ordered BaI₁.₅Br₀.₅ (C2/m) | HSE06 hybrid DFT | energy of formation: -2.11 eV/atom
(H₂POF)(PF₃) (P1̄) | r²SCAN+rVV10 | energy of formation: -1.83 eV/atom
Ca₂Pd₂Bi (C2/c) | r2SCAN meta-GGA | energy of formation: -0.79 eV/atom
WMn₂B₂ (P4/m) | r2SCAN meta-GGA | energy of formation: -0.36 eV/atom